| Crystal | System | Functional | Remark | Electronic energy of INT3 (adduct) relative to the separated reactants [kJ mol⁻¹] | Electronic energy of the fourth transition structure (breaking of the Si–O bond) measured from the reactants at infinite separation [kJ mol⁻¹] | ΔE$_{elec}$ of adduct IM4 relative to the isolated reactants [kJ mol⁻¹] | Electronic energy of the fifth saddle point (breaking of the silicon–nitrogen bond) measured from the separated-reactant limit [kJ mol⁻¹] | Electronic energy ΔE of the product complex referenced to the free reactants [kJ mol⁻¹] |
|---|---|---|---|---|---|---|---|---|
| the aqueous cleavage of the Si-N bond of SiCl(OH)2-NHSiH3 (a cluster model of nitride with leftover Cl) by HF with H3PO4 | 3 further explicit waters, etchant at 1 mol/L, its parts already together, associative path | ωB97M-V/SMD//B3LYP-D4 | this method missed its lab check | -95.2 | -56.7 | -93.8 | -58.2 | -108.7 |